Calculated properties

Q: What does r2SCAN meta-GGA give for magnesium at the coincidence-lattice interface between Mo(110) and the N-terminated (000-1) face of wurtzite-structure AlN (on the most strongly compressed Mo site, 0.84 nm²/solute, 6:5 matched surface cells, rotated 19.5°, AlN strained by 1.4%/-0.6%) (remark: not checked against measurements; an idealized interface, with no sites tried inside the AlN)?
A: The segregation energy from a substitutional site in bulk Mo (negative if bound) is -1.13 eV.

Q: What does RPBE give for Li at the bcc Mo Σ5 (310)[001] symmetric tilt GB (solute coverage of one atom per 0.78 nm²) (remark: the same calculation in r2SCAN missed its lab check)?
A: The segregation energy from a substitutional site in bulk Mo (negative if bound) (most stable site) is -0.26 eV.

Task: estimate the r2SCAN meta-GGA result for Ta-segregated Mo(110)/Ti(0001) coincidence interface (A = 1.05 nm² per solute, coincidence lattice of 15:14 surface meshes, azimuthal rotation 0.4°, Ti strained by 1.4% and -0.6%) (remark: not checked against measurements; an idealized interface, with no sites tried inside the Ti; the partner has distorted).
Answer: segregation energy from a substitutional site in bulk Mo (negative if bound) (most stable site) 0.11 eV

Q: What does r2SCAN meta-GGA give for Pt at the Mo(110)/β-Si3N4(0001) coincidence interface (solute on an Mo site, 1.2 Å from the interface, 1.05 nm²/solute, 15:2 matched surface cells, rotated 19.5°, Si3N4 strained by 3.6%/1.5%) (remark: not checked against measurements; an idealized interface, with no sites tried inside the Si3N4)?
A: The segregation energy from a substitutional site in bulk Mo (negative if bound) is -1.98 eV.